According to vdW-DF2, monoclinic Mo2S5SeTa [No. 8] (remark: doubtful: it includes the strain energy of another functional's geometry) has a ΔE_mix vs. Cm TaMo2Se6 and Cm TaMo2S6 of -1.841 meV/atom.